According to r2SCAN+rVV10, Na2Ba4C12H7 (P-3m1) has a mass density of 3.50 g cm⁻³, a cohesive energy per atom of 5.11 eV atom⁻¹ and an electronic density of states at the Fermi level N(E_F) of 0.129 per eV per atom.
According to PBEsol, Sc3SbO7 (C222_1) has a mass density of 4.88 g cm⁻³ and an energy relative to competing phases of 63 meV atom⁻¹.
According to r2SCAN, NbO(AsO4) (P4/n) has a mass density of 4.67 g cm⁻³, an energy relative to competing phases of -49 meV atom⁻¹ and a cohesive energy per atom of 5.47 eV atom⁻¹.
At the r2SCAN level, MgPt5Ag2 (P2/m) shows a mass density of 16.11 g cm⁻³, an energy relative to competing phases of 46 meV atom⁻¹, a cohesive energy per atom of 4.77 eV atom⁻¹ and an electronic density of states at the Fermi level N(E_F) of 0.61 per eV per atom.
According to r2SCAN, TcFeAl2 (Fm-3m) has a mass density of 6.47 g cm⁻³, an energy relative to competing phases of 128 meV atom⁻¹, a cohesive energy per atom of 4.80 eV atom⁻¹ and an electronic density of states at the Fermi level N(E_F) of 0.51 per eV per atom.
According to r2SCAN+rVV10, Cs6Li6Sc47In37Te96 (P-3m1) (no spin) has a mass density of 5.52 g cm⁻³, a cohesive energy per atom of 3.93 eV atom⁻¹ and an electronic density of states at the Fermi level N(E_F) of 0.035 per eV per atom.
According to r2SCAN, CsCl-type MnHg (Pm-3m) has a mass density of 11.62 g cm⁻³, a cohesive energy per atom of 1.80 eV atom⁻¹ and an electronic density of states at the Fermi level N(E_F) of 0.458 per eV per atom.
At the r2SCAN level, Ag8Al7MoF32 (P-1) shows a mass density of 5.04 g cm⁻³, an energy relative to competing phases of 56 meV atom⁻¹ and a cohesive energy per atom of 4.56 eV atom⁻¹.
According to r2SCAN+rVV10, PbGe5O12 (P-31m) has a mass density of 7.13 g cm⁻³ and a cohesive energy per atom of 4.90 eV atom⁻¹.
At the PBEsol level, MgPd5Te (P4/mmm) shows a mass density of 9.79 g cm⁻³, an energy relative to competing phases of -35 meV atom⁻¹ and an electronic density of states at the Fermi level N(E_F) of 0.26 per eV per atom.
At the r2SCAN level, Sc3ZrAs4 (Pm-3m) shows a mass density of 5.36 g cm⁻³, an energy relative to competing phases of 3 meV atom⁻¹, a cohesive energy per atom of 5.18 eV atom⁻¹ and an electronic density of states at the Fermi level N(E_F) of 0.23 per eV per atom.
As measured, Cu3As (hexagonal) has a density of 8 g/cm³. At the r2SCAN level, Cu3As (Cmcm) shows a mass density of 7.70 g cm⁻³, an energy relative to competing phases of 107 meV atom⁻¹, a cohesive energy per atom of 3.53 eV atom⁻¹ and an electronic density of states at the Fermi level N(E_F) of 0.36 per eV per atom.
When SrO2 (I4/mmm) is measured, the density is 4.78 g/cm³. According to r2SCAN, SrO2 (I4/mmm) has a mass density of 4.76 g cm⁻³, an energy relative to competing phases of 9 meV atom⁻¹ and a cohesive energy per atom of 4.58 eV atom⁻¹.
At the r2SCAN level, CaMg6Cu6 (Immm) shows a mass density of 4.34 g cm⁻³, an energy relative to competing phases of 42 meV atom⁻¹, a cohesive energy per atom of 2.83 eV atom⁻¹ and an electronic density of states at the Fermi level N(E_F) of 0.41 per eV per atom.
At the r2SCAN+rVV10 level, Ni14In7WTe14 (P6_3/m) shows a mass density of 8.22 g cm⁻³, an energy relative to competing phases of 63 meV atom⁻¹, a cohesive energy per atom of 3.83 eV atom⁻¹ and an electronic density of states at the Fermi level N(E_F) of 0.68 per eV per atom.
At the r2SCAN level, Mo10Ru15Ir14Zn21 (C2/m) shows a mass density of 12.89 g cm⁻³, an energy relative to competing phases of 71 meV atom⁻¹, a cohesive energy per atom of 4.87 eV atom⁻¹ and an electronic density of states at the Fermi level N(E_F) of 0.54 per eV per atom.
According to r2SCAN+rVV10, full-Heusler Ru2VGa has a mass density of 10.14 g cm⁻³, an energy relative to competing phases of -146 meV atom⁻¹, a cohesive energy per atom of 5.90 eV atom⁻¹ and an electronic density of states at the Fermi level N(E_F) of 0.13 per eV per atom.
At the PBEsol level, LaCoAl2 (Cmcm) shows a mass density of 5.72 g cm⁻³, an energy relative to competing phases of 18 meV atom⁻¹ and an electronic density of states at the Fermi level N(E_F) of 0.43 per eV per atom.
At the r2SCAN level, LiMg30IrV16O72 (P3) shows a mass density of 4.05 g cm⁻³ and a cohesive energy per atom of 5.55 eV atom⁻¹.
At the r2SCAN level, NbSbO5 (P-1) shows a mass density of 5.89 g cm⁻³, an energy relative to competing phases of -28 meV atom⁻¹ and a cohesive energy per atom of 5.49 eV atom⁻¹.
According to r2SCAN, Li2SnBr6 (P4_2/mnm) has a mass density of 4.12 g cm⁻³ and a cohesive energy per atom of 2.76 eV atom⁻¹.
At the r2SCAN level, Sr10V6O25 (P-6) shows a mass density of 4.02 g cm⁻³, an energy relative to competing phases of 13 meV atom⁻¹ and a cohesive energy per atom of 5.96 eV atom⁻¹.
According to r2SCAN+rVV10, Sc4Mg3CdSb4Te4 (P4/mmm) has a mass density of 5.45 g cm⁻³, an energy relative to competing phases of 91 meV atom⁻¹, a cohesive energy per atom of 3.73 eV atom⁻¹ and an electronic density of states at the Fermi level N(E_F) of 0.05 per eV per atom.
At the r2SCAN level, Mn2Co2RhSb2 (P-4m2) shows a mass density of 8.63 g cm⁻³, an energy relative to competing phases of 56 meV atom⁻¹, a cohesive energy per atom of 4.05 eV atom⁻¹ and an electronic density of states at the Fermi level N(E_F) of 0.28 per eV per atom.